First-principles data

Ba2Ag2SeTeH2 (P4mm) by PBEsol => static dielectric constant ε0 15.9